When B4AsP3 in P-43m, cubic is calculated with GFN1-xTB (tight binding), the empirically estimated Vickers hardness is 20.06 GPa, the polycrystalline longitudinal elastic wave velocity vl is 9.696 km s⁻¹, the S-wave velocity of the polycrystalline material is 6.096 km s⁻¹ and the Debye characteristic temperature from elastic data is 866.7 K.